Calculated properties

CaCdMgSi2 (space group #119) / PBEsol / volume 20.8 Å³ per atom
Cu2MnZrTe4 (space group Fmm2) / PBEsol / highest zone-centre vibration of the computed cell 223.3 cm⁻¹ / largest spin moment on one atom 4.141 μB